| formula | symmetry | theory | shear modulus (Hill average) [GPa] | Young's modulus (Hill average) [GPa] | highest zone-centre vibration of the computed cell [cm⁻¹] | energy of mixing from AuCu3 and AlCu3 in the Pm-3m structure [meV/atom] | Poisson's ratio (Hill average) | longitudinal speed of sound in a polycrystal [km/s] |
|---|---|---|---|---|---|---|---|---|
| AlAu2Cu9 | P-3m1 | MACE-MPA-0 (machine-learned potential) | 43.77 | 118.3 | 284.9 | 12.18 | 0.352 | 4.297 |